gaseous PhNHMe, name: N-methylaniline
functional: binary-encounter-Bethe (BEB) theory on G0W0 levels//ωB97X-D3(BJ)
remark: not checked against measurements
k$_{iz}$ (Maxwellian, T$_e$ = 2 eV): 9.1e-16 m³/s
k$_{iz}$ (Maxwellian, T$_e$ = 3 eV): 5.6e-15 m³/s
k$_{iz}$ (Maxwellian, T$_e$ = 5 eV): 3.1e-14 m³/s
k$_{iz}$ (Maxwellian, T$_e$ = 10 eV): 1.5e-13 m³/s

gaseous MoO2(OEt), name: ethoxodioxomolybdenum
functional: binary-encounter-Bethe (BEB) theory on G0W0 levels//ωB97X-D3(BJ)
remark: not checked against measurements
k$_{iz}$ (Maxwellian, T$_e$ = 2 eV): 2.6e-16 m³/s
k$_{iz}$ (Maxwellian, T$_e$ = 3 eV): 2.3e-15 m³/s
k$_{iz}$ (Maxwellian, T$_e$ = 5 eV): 1.7e-14 m³/s
k$_{iz}$ (Maxwellian, T$_e$ = 10 eV): 9.4e-14 m³/s

gaseous CuBr, name: copper monobromide
functional: binary-encounter-Bethe (BEB) theory on G0W0 levels//ωB97X-D3(BJ)
remark: not checked against measurements
k$_{iz}$ (Maxwellian, T$_e$ = 2 eV): 3.1e-16 m³/s
k$_{iz}$ (Maxwellian, T$_e$ = 3 eV): 2.2e-15 m³/s
k$_{iz}$ (Maxwellian, T$_e$ = 5 eV): 1.2e-14 m³/s
k$_{iz}$ (Maxwellian, T$_e$ = 10 eV): 5.6e-14 m³/s

gaseous Ru(NH2), name: amidoruthenium
functional: binary-encounter-Bethe (BEB) theory on G0W0 levels//ωB97X-D3(BJ)
remark: not checked against measurements
k$_{iz}$ (Maxwellian, T$_e$ = 2 eV): 1.5e-15 m³/s
k$_{iz}$ (Maxwellian, T$_e$ = 3 eV): 7.2e-15 m³/s
k$_{iz}$ (Maxwellian, T$_e$ = 5 eV): 3e-14 m³/s
k$_{iz}$ (Maxwellian, T$_e$ = 10 eV): 1.1e-13 m³/s

gaseous TiCl2(NMe2)2, name: dichlorobis(dimethylamido)titanium
functional: binary-encounter-Bethe (BEB) theory on G0W0 levels//ωB97X-D3(BJ)
remark: not checked against measurements
k$_{iz}$ (Maxwellian, T$_e$ = 2 eV): 7.2e-16 m³/s
k$_{iz}$ (Maxwellian, T$_e$ = 3 eV): 5.8e-15 m³/s
k$_{iz}$ (Maxwellian, T$_e$ = 5 eV): 3.8e-14 m³/s
k$_{iz}$ (Maxwellian, T$_e$ = 10 eV): 1.9e-13 m³/s

gaseous V(O)Et3, name: triethyloxovanadium
functional: binary-encounter-Bethe (BEB) theory on G0W0 levels//ωB97X-D3(BJ)
remark: not checked against measurements
k$_{iz}$ (Maxwellian, T$_e$ = 2 eV): 5.4e-16 m³/s
k$_{iz}$ (Maxwellian, T$_e$ = 3 eV): 4.5e-15 m³/s
k$_{iz}$ (Maxwellian, T$_e$ = 5 eV): 3.1e-14 m³/s
k$_{iz}$ (Maxwellian, T$_e$ = 10 eV): 1.6e-13 m³/s

gaseous Ru(OH)2, name: dihydroxoruthenium
functional: binary-encounter-Bethe (BEB) theory on G0W0 levels//ωB97X-D3(BJ)
remark: not checked against measurements
k$_{iz}$ (Maxwellian, T$_e$ = 2 eV): 3.5e-16 m³/s
k$_{iz}$ (Maxwellian, T$_e$ = 3 eV): 2.6e-15 m³/s
k$_{iz}$ (Maxwellian, T$_e$ = 5 eV): 1.6e-14 m³/s
k$_{iz}$ (Maxwellian, T$_e$ = 10 eV): 7.5e-14 m³/s

gaseous SnH3Ph, name: trihydrido(phenyl)tin
functional: binary-encounter-Bethe (BEB) theory on G0W0 levels//ωB97X-D3(BJ)
remark: not checked against measurements
k$_{iz}$ (Maxwellian, T$_e$ = 2 eV): 6.6e-16 m³/s
k$_{iz}$ (Maxwellian, T$_e$ = 3 eV): 5e-15 m³/s
k$_{iz}$ (Maxwellian, T$_e$ = 5 eV): 3e-14 m³/s
k$_{iz}$ (Maxwellian, T$_e$ = 10 eV): 1.5e-13 m³/s

gaseous WCl5(NiPr2), name: pentachloro(diisopropylamido)tungsten
functional: binary-encounter-Bethe (BEB) theory on Hartree-Fock orbitals with an ωB97M-V threshold
remark: not checked against measurements
k$_{iz}$ (Maxwellian, T$_e$ = 2 eV): 5.2e-16 m³/s
k$_{iz}$ (Maxwellian, T$_e$ = 3 eV): 5.1e-15 m³/s
k$_{iz}$ (Maxwellian, T$_e$ = 5 eV): 3.9e-14 m³/s
k$_{iz}$ (Maxwellian, T$_e$ = 10 eV): 2.3e-13 m³/s

gaseous Sn(OtBu)3, name: tris(tert-butoxo)tin
functional: binary-encounter-Bethe (BEB) theory on G0W0 levels//ωB97X-D3(BJ)
remark: not checked against measurements
k$_{iz}$ (Maxwellian, T$_e$ = 2 eV): 9.4e-16 m³/s
k$_{iz}$ (Maxwellian, T$_e$ = 3 eV): 8.1e-15 m³/s
k$_{iz}$ (Maxwellian, T$_e$ = 5 eV): 5.5e-14 m³/s
k$_{iz}$ (Maxwellian, T$_e$ = 10 eV): 3e-13 m³/s

gaseous Ga(OH), name: hydroxogallium
functional: binary-encounter-Bethe (BEB) theory on G0W0 levels//ωB97X-D3(BJ)
remark: not checked against measurements
k$_{iz}$ (Maxwellian, T$_e$ = 2 eV): 2e-16 m³/s
k$_{iz}$ (Maxwellian, T$_e$ = 3 eV): 1.4e-15 m³/s
k$_{iz}$ (Maxwellian, T$_e$ = 5 eV): 8.4e-15 m³/s
k$_{iz}$ (Maxwellian, T$_e$ = 10 eV): 3.9e-14 m³/s

gaseous AlCl3(NCMe), name: (acetonitrile)trichloroaluminium
functional: binary-encounter-Bethe (BEB) theory on G0W0 levels//ωB97X-D3(BJ)
remark: not checked against measurements
k$_{iz}$ (Maxwellian, T$_e$ = 2 eV): 4.1e-16 m³/s
k$_{iz}$ (Maxwellian, T$_e$ = 3 eV): 3.8e-15 m³/s
k$_{iz}$ (Maxwellian, T$_e$ = 5 eV): 2.6e-14 m³/s
k$_{iz}$ (Maxwellian, T$_e$ = 10 eV): 1.4e-13 m³/s

gaseous GeClBr, name: bromochlorogermylene
functional: binary-encounter-Bethe (BEB) theory on G0W0 levels//ωB97X-D3(BJ)
remark: not checked against measurements
k$_{iz}$ (Maxwellian, T$_e$ = 2 eV): 3.7e-16 m³/s
k$_{iz}$ (Maxwellian, T$_e$ = 3 eV): 3.1e-15 m³/s
k$_{iz}$ (Maxwellian, T$_e$ = 5 eV): 2e-14 m³/s
k$_{iz}$ (Maxwellian, T$_e$ = 10 eV): 9.4e-14 m³/s

gaseous ZnMe(NEtMe), name: (ethylmethylamido)(methyl)zinc
functional: binary-encounter-Bethe (BEB) theory on G0W0 levels//ωB97X-D3(BJ)
remark: not checked against measurements
k$_{iz}$ (Maxwellian, T$_e$ = 2 eV): 6.4e-16 m³/s
k$_{iz}$ (Maxwellian, T$_e$ = 3 eV): 4.2e-15 m³/s
k$_{iz}$ (Maxwellian, T$_e$ = 5 eV): 2.4e-14 m³/s
k$_{iz}$ (Maxwellian, T$_e$ = 10 eV): 1.2e-13 m³/s

gaseous ZnCl2(py), name: dichloro(pyridine)zinc
functional: binary-encounter-Bethe (BEB) theory on G0W0 levels//ωB97X-D3(BJ)
remark: not checked against measurements
k$_{iz}$ (Maxwellian, T$_e$ = 2 eV): 4.9e-16 m³/s
k$_{iz}$ (Maxwellian, T$_e$ = 3 eV): 4.3e-15 m³/s
k$_{iz}$ (Maxwellian, T$_e$ = 5 eV): 2.8e-14 m³/s
k$_{iz}$ (Maxwellian, T$_e$ = 10 eV): 1.5e-13 m³/s

gaseous TiCpBr3, name: tribromo(cyclopentadienyl)titanium
functional: binary-encounter-Bethe (BEB) theory on G0W0 levels//ωB97X-D3(BJ)
remark: not checked against measurements
k$_{iz}$ (Maxwellian, T$_e$ = 2 eV): 1e-15 m³/s
k$_{iz}$ (Maxwellian, T$_e$ = 3 eV): 7.9e-15 m³/s
k$_{iz}$ (Maxwellian, T$_e$ = 5 eV): 4.7e-14 m³/s
k$_{iz}$ (Maxwellian, T$_e$ = 10 eV): 2.2e-13 m³/s

gaseous ZrClI, name: chloroiodozirconium
functional: binary-encounter-Bethe (BEB) theory on G0W0 levels//ωB97X-D3(BJ)
remark: not checked against measurements
k$_{iz}$ (Maxwellian, T$_e$ = 2 eV): 1.1e-15 m³/s
k$_{iz}$ (Maxwellian, T$_e$ = 3 eV): 6.6e-15 m³/s
k$_{iz}$ (Maxwellian, T$_e$ = 5 eV): 3.3e-14 m³/s
k$_{iz}$ (Maxwellian, T$_e$ = 10 eV): 1.4e-13 m³/s

gaseous IrMe(CO)2, name: dicarbonyl(methyl)iridium
functional: binary-encounter-Bethe (BEB) theory on G0W0 levels//ωB97X-D3(BJ)
remark: not checked against measurements
k$_{iz}$ (Maxwellian, T$_e$ = 2 eV): 6.4e-16 m³/s
k$_{iz}$ (Maxwellian, T$_e$ = 3 eV): 4.3e-15 m³/s
k$_{iz}$ (Maxwellian, T$_e$ = 5 eV): 2.4e-14 m³/s
k$_{iz}$ (Maxwellian, T$_e$ = 10 eV): 1.2e-13 m³/s

gaseous VCp2, name: bis(cyclopentadienyl)vanadium
functional: binary-encounter-Bethe (BEB) theory on Hartree-Fock orbitals with an ωB97M-V threshold
remark: not checked against measurements
k$_{iz}$ (Maxwellian, T$_e$ = 2 eV): 1.4e-15 m³/s
k$_{iz}$ (Maxwellian, T$_e$ = 3 eV): 8.3e-15 m³/s

gaseous CH2tBu, name: neopentyl radical
functional: binary-encounter-Bethe (BEB) theory on G0W0 levels//ωB97X-D3(BJ)
remark: not checked against measurements
k$_{iz}$ (Maxwellian, T$_e$ = 2 eV): 3.2e-16 m³/s
k$_{iz}$ (Maxwellian, T$_e$ = 3 eV): 2.6e-15 m³/s
k$_{iz}$ (Maxwellian, T$_e$ = 5 eV): 1.8e-14 m³/s
k$_{iz}$ (Maxwellian, T$_e$ = 10 eV): 9.9e-14 m³/s

gaseous Mn(OH)2, name: dihydroxomanganese
functional: binary-encounter-Bethe (BEB) theory on G0W0 levels//ωB97X-D3(BJ)
remark: not checked against measurements
k$_{iz}$ (Maxwellian, T$_e$ = 2 eV): 1.7e-16 m³/s
k$_{iz}$ (Maxwellian, T$_e$ = 3 eV): 1.5e-15 m³/s
k$_{iz}$ (Maxwellian, T$_e$ = 5 eV): 1e-14 m³/s
k$_{iz}$ (Maxwellian, T$_e$ = 10 eV): 5.2e-14 m³/s

gaseous IrO2I, name: iododioxoiridium
functional: binary-encounter-Bethe (BEB) theory on G0W0 levels//ωB97X-D3(BJ)
remark: not checked against measurements
k$_{iz}$ (Maxwellian, T$_e$ = 2 eV): 3.7e-16 m³/s
k$_{iz}$ (Maxwellian, T$_e$ = 3 eV): 3e-15 m³/s
k$_{iz}$ (Maxwellian, T$_e$ = 5 eV): 1.9e-14 m³/s
k$_{iz}$ (Maxwellian, T$_e$ = 10 eV): 9.4e-14 m³/s

gaseous Cu(NH2)2, name: diamidocopper
functional: binary-encounter-Bethe (BEB) theory on G0W0 levels//ωB97X-D3(BJ)
remark: not checked against measurements
k$_{iz}$ (Maxwellian, T$_e$ = 2 eV): 3.8e-16 m³/s
k$_{iz}$ (Maxwellian, T$_e$ = 3 eV): 2.6e-15 m³/s
k$_{iz}$ (Maxwellian, T$_e$ = 5 eV): 1.4e-14 m³/s
k$_{iz}$ (Maxwellian, T$_e$ = 10 eV): 6.7e-14 m³/s

gaseous ScH(iPr)2, name: hydridodiisopropylscandium
functional: binary-encounter-Bethe (BEB) theory on G0W0 levels//ωB97X-D3(BJ)
remark: not checked against measurements
k$_{iz}$ (Maxwellian, T$_e$ = 2 eV): 1.4e-15 m³/s
k$_{iz}$ (Maxwellian, T$_e$ = 3 eV): 8.1e-15 m³/s
k$_{iz}$ (Maxwellian, T$_e$ = 5 eV): 4.1e-14 m³/s
k$_{iz}$ (Maxwellian, T$_e$ = 10 eV): 1.9e-13 m³/s

gaseous MgCpPh, name: (cyclopentadienyl)(phenyl)magnesium
functional: binary-encounter-Bethe (BEB) theory on G0W0 levels//ωB97X-D3(BJ)
remark: not checked against measurements
k$_{iz}$ (Maxwellian, T$_e$ = 2 eV): 1.4e-15 m³/s
k$_{iz}$ (Maxwellian, T$_e$ = 3 eV): 9.2e-15 m³/s
k$_{iz}$ (Maxwellian, T$_e$ = 5 eV): 5e-14 m³/s
k$_{iz}$ (Maxwellian, T$_e$ = 10 eV): 2.3e-13 m³/s

gaseous NHCl, name: chlorohydridonitrogen
functional: binary-encounter-Bethe (BEB) theory on Hartree-Fock orbitals with an ωB97M-V threshold
remark: not checked against measurements
k$_{iz}$ (Maxwellian, T$_e$ = 2 eV): 1e-16 m³/s
k$_{iz}$ (Maxwellian, T$_e$ = 3 eV): 9e-16 m³/s
k$_{iz}$ (Maxwellian, T$_e$ = 5 eV): 6.3e-15 m³/s

gaseous MoSF, name: fluorosulfidomolybdenum
functional: binary-encounter-Bethe (BEB) theory on G0W0 levels//ωB97X-D3(BJ)
remark: not checked against measurements
k$_{iz}$ (Maxwellian, T$_e$ = 2 eV): 4.3e-16 m³/s
k$_{iz}$ (Maxwellian, T$_e$ = 3 eV): 3.1e-15 m³/s
k$_{iz}$ (Maxwellian, T$_e$ = 5 eV): 1.8e-14 m³/s
k$_{iz}$ (Maxwellian, T$_e$ = 10 eV): 8.1e-14 m³/s

gaseous PF4, name: phosphorus tetrafluoride
functional: binary-encounter-Bethe (BEB) theory on G0W0 levels//ωB97X-D3(BJ)
remark: not checked against measurements
k$_{iz}$ (Maxwellian, T$_e$ = 2 eV): 3e-17 m³/s
k$_{iz}$ (Maxwellian, T$_e$ = 3 eV): 3.5e-16 m³/s
k$_{iz}$ (Maxwellian, T$_e$ = 5 eV): 3.6e-15 m³/s
k$_{iz}$ (Maxwellian, T$_e$ = 10 eV): 2.8e-14 m³/s

gaseous W(vtms)(CO)4, name: tetracarbonyl(vinyltrimethylsilane)tungsten
functional: binary-encounter-Bethe (BEB) theory on G0W0 levels//ωB97X-D3(BJ)
remark: not checked against measurements
k$_{iz}$ (Maxwellian, T$_e$ = 2 eV): 1.7e-15 m³/s
k$_{iz}$ (Maxwellian, T$_e$ = 3 eV): 1e-14 m³/s
k$_{iz}$ (Maxwellian, T$_e$ = 5 eV): 5.5e-14 m³/s
k$_{iz}$ (Maxwellian, T$_e$ = 10 eV): 2.6e-13 m³/s

gaseous InMe3(NH3), name: amminetrimethylindium
functional: binary-encounter-Bethe (BEB) theory on G0W0 levels//ωB97X-D3(BJ)
remark: not checked against measurements
k$_{iz}$ (Maxwellian, T$_e$ = 2 eV): 7.3e-16 m³/s
k$_{iz}$ (Maxwellian, T$_e$ = 3 eV): 5e-15 m³/s
k$_{iz}$ (Maxwellian, T$_e$ = 5 eV): 2.9e-14 m³/s
k$_{iz}$ (Maxwellian, T$_e$ = 10 eV): 1.4e-13 m³/s

gaseous MoF3, name: molybdenum trifluoride
functional: binary-encounter-Bethe (BEB) theory on Hartree-Fock orbitals with an ωB97M-V threshold
remark: not checked against measurements
k$_{iz}$ (Maxwellian, T$_e$ = 2 eV): 8.7e-17 m³/s
k$_{iz}$ (Maxwellian, T$_e$ = 3 eV): 7.3e-16 m³/s
k$_{iz}$ (Maxwellian, T$_e$ = 5 eV): 5.3e-15 m³/s

gaseous SnH3(SMe), name: trihydrido(methanethiolato)tin
functional: binary-encounter-Bethe (BEB) theory on G0W0 levels//ωB97X-D3(BJ)
remark: not checked against measurements
k$_{iz}$ (Maxwellian, T$_e$ = 2 eV): 5e-16 m³/s
k$_{iz}$ (Maxwellian, T$_e$ = 3 eV): 3.7e-15 m³/s
k$_{iz}$ (Maxwellian, T$_e$ = 5 eV): 2.2e-14 m³/s
k$_{iz}$ (Maxwellian, T$_e$ = 10 eV): 1e-13 m³/s